First-principles data

tetragonal CaPdBi2(1 0 2) surface in P4/nmm by DFT (r2SCAN) → γ_surf 0.62 J/m^2
tetragonal PdIn3Sn4(3 0 1) surface in I4/mmm by r2SCAN+rVV10 (remark: perhaps lowered by a distortion) → γ_surf 0.23 J/m^2